First-principles data

NiLaSb (F-43m) was studied in LDA, where its compression modulus equals 96 GPa.

Pb3SSe2 (C2/c) was studied in LDA, where its compression modulus equals 61 GPa.

Within PBEsol, Ni3Ru3MoNb2W3 (P-1) is found to have a compression modulus of 277 GPa.

PtCuAl2 (I4/mmm) was studied in PET-OMat-S (machine-learned potential) (remark: doubtful: it relaxed to a cell whose proportions differ from the given one's by over 8%), where its compression modulus equals 157 GPa.

Within HISS, AlYLaAg (F-43m) is found to have a compression modulus of 60 GPa.

In2Zr3Si (P4/mmm) was studied in PBEsol, where its compression modulus equals 111 GPa.

Within PBEsol, AlGa2As3 (Cmc21) is found to have a compression modulus of 70 GPa.

Mo2TiZrSi4 (Pm) was studied in PET-MAD-S 1.6 (machine-learned potential) (remark: doubtful: it relaxed to a cell whose proportions differ from the given one's by over 8%), where its compression modulus equals 173 GPa.

Within PBEsol, NbTaHf4C6 (C2/m) is found to have a compression modulus of 277 GPa.

Within PBEsol, Al6TiZr (P-6m2) is found to have a compression modulus of 107 GPa.

Within SevenNet-l3i5 (machine-learned potential), VHf3P4 (P3m1) is found to have a compression modulus of 139 GPa.

Within rVV10, Re3HfS6Te2 (P3m1) is found to have a compression modulus of 42 GPa.